DFT results

When SrAu2Al2 in P4/nmm is calculated with HSE12s, the calculated band-gap energy is 0.00 eV.
When AuHSe in No. 2 is calculated with HSE06+D3(BJ), the DOS near EF (about ±0.2 eV) is 0.352 states/eV per atom.
We ran DFT-r2SCAN on Lu₆Se₅ in No. 12 and found that its lowest q = 0 optical phonon frequency ν_opt (minus sign if imaginary) is 34.04 1/cm.
We ran HISS on HfRhPb in Pnma (on the lattice of HfRhGe) and found that its DOS near EF (about ±0.4 eV) is 0.344 states/eV per atom.